4H-SiC, oxygen substitutional on carbon paired with a boron substitutional on silicon, 4H polytype, charge +1, Cs symmetry, local vibrational mode: the highest of 2, mostly of atoms other than the defect's B and O, in a phonon gap
functional: DFT-r2SCAN
remark: its lab check passed, but had no case like this
harmonic frequency ω: 700 cm-1
harmonic local-mode frequency with boron-10 substituted for the defect's boron-11 atom: 701 cm-1